First-principles data

- yttrium oxytelluride (Y₂O₂Te) [I4/mmm], -0.8% uniaxial strain parallel to [100]: SCAN0 theoretical lowest direct bandgap 4.043 eV